Q: What does r²SCAN give for Pd5Sb (C2/m, #12)?
A: The net moment is 0.00 μB/atom.

Q: What does r²SCAN give for RhV3O9 (P6_3/mmc, #194)?
A: The net moment is 0.00 μB/atom.

Task: estimate the r²SCAN result for RbZr4O2N3 (P63/mmc).
Answer: net moment 0.00 μB/atom

Task: estimate the r²SCAN result for ScAu2Ga (P63/mmc).
Answer: net moment 0.00 μB/atom

Q: What does r²SCAN give for Cs2Ba3Mo3Re2O20 (Cc, #9)?
A: The net moment is 0.00 μB/atom.

Q: What does r²SCAN give for FeTiN2 (R-3m, #166)?
A: The net moment is 0.00 μB/atom.

Task: estimate the r²SCAN result for SmRhIn (P-62m, #189) (remark: 4f moments left out).
Answer: net moment 0.00 μB/atom

Task: estimate the r²SCAN result for Pt3Ru2IrO12 (Cmmm, #65) (remark: the magnetic order is undecided).
Answer: net moment 0.00 μB/atom

Task: estimate the HSE result for NaLi2Cu3Zn2Al6S14 (C222, #21).
Answer: net moment 0.00 μB/atom

Task: estimate the r²SCAN+rVV10 result for Ga14Se19 (C2, #5).
Answer: net moment 0.00 μB/atom

Q: What does r²SCAN give for Zr3Al2N2 (R-3m)?
A: The net moment is 0.00 μB/atom.

Q: What does r²SCAN+rVV10 give for Y2MgCd3As2Se4 (Pm, #6)?
A: The net moment is 0.00 μB/atom.